An In atom (bonded to 3 O at 2.03 to 2.18 Å and 1 In at 2.75 Å; 2.9 Å from the defect's centre; 1.1 Å into the amorphous InGaZnO4 from the interface) at an O vacancy with added H (charge +1; 1.3 Å into the amorphous SiO2 from the interface) in a stack of amorphous SiO2 on amorphous InGaZnO4 was studied in PBEsol ΔSCF on HSE06 geometries (remark: atoms' shifts narrowly missed their lab check; one small model of the interface; includes a wider rearrangement of the stack; atoms move off their sites; the passivant doesn't stay bonded at the defect; a lower structure may be missing), where its core-level In 3d binding-energy shift (relative to the mean line inside the amorphous InGaZnO4 without the defect) equals 0.67 eV, its initial-state part of the In 3d shift (relative to the mean line inside the amorphous InGaZnO4 without the defect) equals 0.97 eV and its final-state (screening) part of the In 3d shift (relative to the mean line inside the amorphous InGaZnO4 without the defect) equals -0.30 eV. Within HSE06 ΔSCF on r²SCAN geometries, an In atom (neighbours O at 2.06, 2.07 and 2.10 Å; H at 1.72 Å; nearest metal Ga at 2.89 Å; 1.72 Å from the defect) at interstitial H (charge -1; as H on metal; nearest metals In at 1.7 Å, In at 2.3 Å, Ga at 3.0 Å, In at 3.1 Å and Ga at 3.1 Å) in amorphous In-Ga-O with In:Ga = 1:2 (remark: not checked against measurements; a learned potential made the glass; usually not the lowest form at this charge; without the cell's charged background, about 0.2 eV higher per unit of positive charge) is found to have a core-level In 3d binding-energy shift (relative to its element's mean in the defect-free film) of 0.19 eV. Within HSE06 ΔSCF on r²SCAN geometries, a random atom in amorphous phase of In-Ga-Zn-O with 1:2:1 cation stoichiometry (no defects) (remark: not checked against measurements; a learned potential made the glass) is found to have a core-level In 3d binding-energy shift (relative to its element's mean in the defect-free film, mean over 16 sites) of 0.05 eV, a core-level In 3d binding-energy shift (relative to its element's mean in the defect-free film, lowest of 16 sites) of -0.58 eV, a core-level In 3d binding-energy shift (relative to its element's mean in the defect-free film, highest of 16 sites) of 0.62 eV, a scatter (1σ) of the core-level In 3d binding-energy shift (over 16 sites) of 0.36 eV, a core-level In 3d binding-energy shift (relative to its element's mean in the defect-free film, mean over the 8 sites where it's bonded to 5 O) of 0.24 eV and a core-level In 3d binding-energy shift (relative to its element's mean in the defect-free film, mean over the 7 sites where it's bonded to 6 O) of -0.14 eV. An In atom (with a share of the trapped electrons; neighbours O at 2.16, 2.21, 2.39 and 2.52 Å; nearest metal In at 3.09 Å; 2.83 Å from the defect) at interstitial H (charge -1; as a hydroxyl; nearest metals In at 2.5 Å, Ga at 2.7 Å, In at 2.8 Å, In at 2.8 Å and Ga at 2.9 Å) in amorphous In-Ga-O with In:Ga = 2:1 was studied in r²SCAN ΔSCF (remark: not checked against measurements; a learned potential made the glass; it may ionize in a larger cell; metals trap two of the electrons, and in HSE06 such forms are almost never as stable as charge +1; includes a lasting rearrangement of the glass; without the cell's charged background, about 0.2 eV higher per unit of positive charge), where its core-level In 3d binding-energy shift (relative to its element's mean in the defect-free film) equals -0.55 eV. An In atom (neighbours O at 2.10, 2.14, 2.17, 2.25 and 2.33 Å; H at 1.90 Å; nearest metal In at 3.05 Å; 1.9 Å from the defect) at interstitial H (charge -1; as H on metal; nearest metals In at 1.9 Å, In at 2.0 Å, Zn at 2.3 Å, Zn at 2.8 Å and In at 3.2 Å) in amorphous phase of In-Ga-Zn-O with 3:1:2 cation stoichiometry was studied in LAK ΔSCF on r²SCAN geometries (remark: not checked against measurements; a learned potential made the glass; usually not the lowest form at this charge; without the cell's charged background, about 0.2 eV higher per unit of positive charge), where its core-level In 3d binding-energy shift (relative to its element's mean in the defect-free film) equals -0.02 eV. Within HSE06 ΔSCF on r²SCAN geometries, an In atom (with a share of the trapped electrons; neighbours O at 2.06, 2.16, 2.18 and 2.43 Å; nearest metal In at 2.85 Å; 2.09 Å from the defect) at an O vacancy holding one H (charge -1; as H on metal; the missing O was bonded to 3 In and 1 Zn; nearest metals In at 2.1 Å, In at 2.1 Å, Zn at 2.2 Å, In at 2.6 Å and Zn at 3.7 Å) in amorphous phase of In-Ga-Zn-O with 10:1:1 cation stoichiometry (remark: not checked against measurements; a learned potential made the glass; it may ionize in a larger cell; metals trap two of the electrons, and in HSE06 such forms are almost never as stable as charge +1; without the cell's charged background, about 0.2 eV higher per unit of positive charge) is found to have a core-level In 3d binding-energy shift (relative to its element's mean in the defect-free film) of -0.34 eV. An In atom (with a share of the trapped electrons; neighbours O at 2.19, 2.22, 2.23 and 2.23 Å; nearest metal Zn at 3.05 Å; 2.12 Å from the defect) at an O vacancy (charge 0; the missing O was bonded to 1 In and 3 Zn; nearest metals In at 2.1 Å, Zn at 2.2 Å, Zn at 2.5 Å, Zn at 2.7 Å and Zn at 3.1 Å) in amorphous In-Zn oxide (In:Zn = 1:5) was studied in LAK ΔSCF on r²SCAN geometries (remark: not checked against measurements; a learned potential made the glass; it may ionize in a larger cell), where its core-level In 3d binding-energy shift (relative to its element's mean in the defect-free film) equals -1.03 eV. An In atom (with a share of the trapped electrons; neighbours O at 2.17, 2.20 and 2.29 Å; nearest metal In at 2.92 Å; 4.08 Å from the defect) at an O vacancy holding one H (charge -1; as H on metal; the missing O was bonded to 2 In and 2 Ga; nearest metals Ga at 1.8 Å, In at 2.4 Å, Ga at 2.5 Å, In at 3.1 Å and In at 3.3 Å) in amorphous phase of In-Ga-Zn-O with 2:3:1 cation stoichiometry was studied in r²SCAN ΔSCF (remark: not checked against measurements; a learned potential made the glass; it may ionize in a larger cell; metals trap two of the electrons, and in HSE06 such forms are almost never as stable as charge +1; without the cell's charged background, about 0.2 eV higher per unit of positive charge), where its core-level In 3d binding-energy shift (relative to its element's mean in the defect-free film) equals -0.57 eV. Within r²SCAN ΔSCF, an In atom (with a share of the trapped electrons; neighbours O at 2.11, 2.25 and 2.30 Å; nearest metal Zn at 2.88 Å; 2.44 Å from the defect) at interstitial H (charge -1; as a hydroxyl; nearest metals Zn at 2.3 Å, In at 2.4 Å, Zn at 2.5 Å, Zn at 2.6 Å and In at 3.1 Å) in amorphous In-Zn-O with In:Zn = 1:2 (remark: not checked against measurements; a learned potential made the glass; it may ionize in a larger cell; metals trap two of the electrons, and in HSE06 such forms are almost never as stable as charge +1; includes a lasting rearrangement of the glass; without the cell's charged background, about 0.2 eV higher per unit of positive charge) is found to have a core-level In 3d binding-energy shift (relative to its element's mean in the defect-free film) of -0.47 eV. F on O's site next to In on Sn's site in α-SnO [P4/nmm] (charge 0, atom: In with 3 O at 2.30 to 2.44 Å and 1 F at 2.51 Å, part of the defect) was studied in PBEsol ΔSCF on r²SCAN geometries (remark: such values missed their lab check, which had only other elements), where its core-level In 3d binding-energy shift (relative to In on Sn's site at charge -1) equals 0.35 eV. An In atom (with a share of the trapped electrons; neighbours O at 2.17, 2.18, 2.19 and 2.30 Å; nearest metal In at 2.87 Å; 2.07 Å from the defect) at an O vacancy holding one H (charge -1; as H on metal; the missing O was bonded to 4 In; nearest metals In at 2.0 Å, In at 2.1 Å, In at 2.3 Å, In at 2.4 Å and In at 3.8 Å) in amorphous In-Ga-O with In:Ga = 1:1 was studied in LAK ΔSCF on r²SCAN geometries (remark: not checked against measurements; a learned potential made the glass; it may ionize in a larger cell; metals trap two of the electrons, and in HSE06 such forms are almost never as stable as charge +1; without the cell's charged background, about 0.2 eV higher per unit of positive charge), where its core-level In 3d binding-energy shift (relative to its element's mean in the defect-free film) equals -0.56 eV. An In atom (bonded to 4 O at 2.03 to 2.12 Å; 3.4 Å from the defect's centre; 5.6 Å into the amorphous InGaZnO4 from the other interface) at an O vacancy (charge +2; 6.3 Å into the amorphous InGaZnO4 from the interface) in a stack of amorphous HfO2 on amorphous InGaZnO4 was studied in PBEsol ΔSCF on HSE06 geometries (remark: atoms' shifts narrowly missed their lab check; one small model of the interface; includes a wider rearrangement of the stack; atoms move off their sites), where its core-level In 3d binding-energy shift (relative to the same atom without the defect) equals 0.75 eV, its initial-state part of the In 3d shift (relative to the same atom without the defect) equals 0.87 eV and its final-state (screening) part of the In 3d shift (relative to the same atom without the defect) equals -0.12 eV. An In atom (with a share of the trapped electrons; neighbours O at 2.11, 2.17, 2.24, 2.46 and 2.46 Å; nearest metal Ga at 2.56 Å; 2.75 Å from the defect) at interstitial H (charge -1; as a hydroxyl; nearest metals In at 2.4 Å, Ga at 2.5 Å, Ga at 2.7 Å, In at 2.8 Å and In at 2.8 Å) in amorphous phase of In-Ga-Zn-O with 1:4:1 cation stoichiometry was studied in HSE06 ΔSCF on r²SCAN geometries (remark: not checked against measurements; a learned potential made the glass; metals trap two of the electrons, and in HSE06 such forms are almost never as stable as charge +1; includes a lasting rearrangement of the glass; without the cell's charged background, about 0.2 eV higher per unit of positive charge), where its core-level In 3d binding-energy shift (relative to its element's mean in the defect-free film) equals -0.45 eV. An In atom (neighbours O at 2.06, 2.10, 2.11, 2.17 and 2.19 Å; nearest metal Zn at 3.17 Å; 2.39 Å from the defect) at an O vacancy (charge +2; the missing O was bonded to 2 In and 1 Zn; nearest metals In at 2.4 Å, Zn at 2.6 Å, In at 2.8 Å, In at 3.0 Å and In at 3.1 Å) in amorphous In-Zn-O with In:Zn = 2:1 was studied in HSE06 ΔSCF on r²SCAN geometries (remark: not checked against measurements; a learned potential made the glass; without the cell's charged background, about 0.2 eV higher per unit of positive charge), where its core-level In 3d binding-energy shift (relative to its element's mean in the defect-free film) equals 0.18 eV. An In atom (with a share of the trapped electrons; neighbours O at 2.10, 2.20 and 2.21 Å; nearest metal Ga at 2.74 Å; 2.1 Å from the defect) at an O vacancy holding one H (charge -1; as H on metal; the missing O was bonded to 2 In and 2 Ga; nearest metals Ga at 1.6 Å, In at 2.1 Å, Ga at 2.2 Å, In at 2.8 Å and Zn at 3.4 Å) in amorphous phase of In-Ga-Zn-O with 3:2:1 cation stoichiometry was studied in LAK ΔSCF on r²SCAN geometries (remark: not checked against measurements; a learned potential made the glass; it may ionize in a larger cell; metals trap two of the electrons, and in HSE06 such forms are almost never as stable as charge +1; without the cell's charged background, about 0.2 eV higher per unit of positive charge), where its core-level In 3d binding-energy shift (relative to its element's mean in the defect-free film) equals -0.37 eV. Within LAK ΔSCF on r²SCAN geometries, an In atom (with a share of the trapped electrons; neighbours O at 2.17, 2.20, 2.34, 2.41 and 2.56 Å; nearest metal In at 3.03 Å; 1.94 Å from the defect) at an O vacancy (charge 0; the missing O was bonded to 2 In, 1 Ga and 1 Zn; nearest metals In at 1.7 Å, In at 1.9 Å, Zn at 2.6 Å, Ga at 3.2 Å and Ga at 3.3 Å) in amorphous In-Ga-Zn oxide (In:Ga:Zn = 5:1:3) (remark: not checked against measurements; a learned potential made the glass) is found to have a core-level In 3d binding-energy shift (relative to its element's mean in the defect-free film) of -0.08 eV.